Zr(Ba) (site 2 of 2) in barium copper phosphide (Ba₃Cu₄P₄) [P3̄m1, No. 164] (1 of 9 replaced) was studied in vdW-DF3-opt2 (remark: doubtful: it includes the strain energy of another functional's geometry), where its energy of substitution equals 0.41 eV.
InBP₂ [R3m, No. 160] was studied in PET-MAD-S 1.6 (machine-learned potential), where its lowest q = 0 optical phonon frequency ν_opt (minus sign if imaginary) equals 42.04 cm-1.
The (101̄0) surface plane of yttrium cobalt germanide (Y₂Co₃Ge) [P6₃/mmc, No. 194] (4.5-Å-thick slab) was studied in HSE06, where its DOS within ~0.2 eV of E_F equals 0.367 states/eV per atom and its largest local magnetic moment (spin contribution) equals 1.937 μB.
The (1 0 0) surface plane of cobalt nickel boride (Co₂NiB) [I4̄, No. 82] (8.4-Å-thick slab) was studied in HISS, where its theoretical E_g equals 0.00 eV.
Within r2SCAN, Ta(Cd) in wurtz-stannite CdCu₂SiS₄ (1 of 4 replaced) is found to have a theoretical largest E_g near the Fermi energy of 0.897 eV and a theoretical gap between the highest occupied and lowest unoccupied levels of 0.309 eV. In the lab, undoped CdCu2SiS4 (wurtz-stannite, Pmn21) shows a band gap of 2.45 eV (300 K, indirect).
Sc substituting for Hf in HfPd2Ag [P4/mmm] (1 in 8) was studied in r²SCAN+SOC, where its DOS within ~0.4 eV of E_F equals 0.316 states/eV per atom.
Pt(Ru)⁰ (site 2 of 2) in Ru-Pt compound Ru₄Pt₃ [I4/mmm, No. 139] (35-atom simulation cell, Ru-rich chemical potentials) was studied in r²SCAN+D3(BJ)-ATM (remark: doubtful: it includes the strain energy of another functional's geometry), where its energy of formation equals 0.01 eV.
A (001)-oriented film of magnesium palladium arsenide (MgPd₂As) (film thickness ~8 Å, plane indexed on the ordered lattice, Zn replacing the outermost Mg atoms) was studied in HSE06, where its theoretical E_g equals 0.00 eV.
zirconium niobium carbide (Zr₄NbC₅) [I4/mmm, No. 139] was studied in SCAN+rVV10, where its DOS within ~0.4 eV of E_F equals 0.207 states/eV per atom.
The (0 1 0) surface plane of Cr-Ni compound Cr₄Ni [Fmmm, No. 69] (7.7-Å-thick slab) was studied in HSE12, where its work function equals 4.76 eV.
Zr(Hf) in Hf-Mn compound Hf₄Mn [I4/m, No. 87] (1 of 20 replaced) was studied in MACE-MPA-0 (machine-learned potential), where its energy of substitution equals 0.05 eV.
Ir substituting for Ag in chalcopyrite AgGaSe2 [I-42d] (1 in 8) was studied in HSE06, where its theoretical gap between the highest occupied and lowest unoccupied levels equals 0.000 eV.
Within HSE06, the (112̄0) surface plane of zirconium tantalum aluminum carbide (ZrTa₃Al₂C₂) [P3m1, No. 156] (6.2-Å-thick slab) is found to have a DOS within ~0.2 eV of E_F of 0.431 states/eV per atom.
The (100) surface of H2InPO5 [P-1] (10.4 Å film) was studied in HSE06, where its theoretical smallest direct gap equals 3.588 eV.
calcium iridium gallium silicide (Ca₂Ir₂GaSi) [P4mm, No. 99] was studied in r2SCAN, where its theoretical E_g equals 0.00 eV.
the Pt-Sn-Pb compound Pt₆SnPb [P4/mmm, No. 123] was studied in vdW-DF2, where its average volume per atom equals 19.3 Å^3/atom.